Calculations on beta-AgI with r2SCAN+rVV10 yield a calculated least direct gap with spin-orbit coupling of 1.57 eV. As measured, AgI (P63mc) has a band gap of 2.8 eV (wurtzite, 300 K).
With r2SCAN+U, we obtain for cubic Mn7FeO10Cl3 in Fm-3m, No. 225 a site moments (Fe) of -4.04 μB and a site moments (Cl) of 0.09 μB.
With r2SCAN, we obtain for tetragonal RhIr8 in I4/mmm, No. 139 a mean Bader basin volume (Rh) of 12.9 Å³ and a mean Bader basin volume (Ir) of 14.3 Å³.
Calculations on tetragonal PuNiAsN in P4/nmm, No. 129 with HSE06 yield a calculated band gap of 0.00 eV.